Computed values

When Cs2NaInH6 (No. 225) (at 4.5 GPa) is calculated with r2SCAN+D3(BJ)-ATM (remark: without LO-TO splitting), the highest phonon wavenumber at q = 0 (without LO–TO splitting) is 1484 cm-1.